DFT results

crystal & case & theory & remark & binding energy E$_{b}$ of the ruthenium 3d5/2 level with respect to the Fermi energy after calibration to one experimental line [eV] & Ru 3d5/2 CLS relative to the substrate component [eV] \\
\hline
H/Ru(0001) (1 ML, fcc hollow) & surface Ru atom (bonded to 3 H and 9 Ru, and to Cl of the adsorbate; 0.1 Å above the adsorbate-free surface's top heavy atom) beside reacted Cl2 (split into 2 × Cl (on Ru)), coverage 0.99 per nm² & PBEsol ΔSCF on r²SCAN+rVV10 geometries & other products may be lower & 279.99 & -0.01 \\